Compound & Method & Refractive index at 589 nm for light polarized along a & Refractive index n$_{b}$ at 589 nm & Refractive index at 589 nm for light polarized along c \\
\hline
shannonite (Pb$_{2}$O(CO$_{3}$)) & r²SCAN shifted to the HSE06 gap & 2.14 & 2.01 & 2.14 \\